First-principles data

When BaPd2As2 (space group P4/mmm) is calculated with r2SCAN, the density is 7.44 g/cm³, the energy above competing phases is -11 meV/atom, the cohesive energy is 4.04 eV/atom and the states at Fermi level is 0.27 per eV per atom.
We ran r2SCAN on As4 Cu1 Ga1 Si2(110) surface (space group I-42m) (remark: may be polar) and found that its surface energy is 0.75 J/m².
We ran derived from AMSET without the carriers' screening of phonons (r2SCAN's bands fitted to HSE06's, with spin-orbit coupling), and from the phonons' Boltzmann equation (r2SCAN) on Ga1 Ge4 In1 Na2 (space group Cc) (temperature: 300) and found that its peak figure of merit with holes at 600 K for the lattice scaled from 300 K is 2.07.
We ran r2SCAN on Be2 H1 P1 (space group R-3m) and found that its formation energy is -0.13 eV per atom.